## BiSn3Mg4Sr2 (P-4m2, #115), neutral Mg vacancy defect (Vac_Mg) (site 2 of 3), 30 atoms per supercell, pure elements as reference
DFT-r2SCAN results
energy of formation: 1.72 eV

## AgPd5Y2 (I4/mmm, #139), neutral antisite Y on the Ag sublattice (Y_Ag), 32 atoms per supercell, pure elements as reference
MS-PBEl results
remark: doubtful: it includes the strain energy of another functional's geometry
energy of formation: 1.00 eV